DFT results

We ran SevenNet-0 (machine-learned potential) on Sc5InO9 in Cm and found that its volume is 11.7 Å³/atom.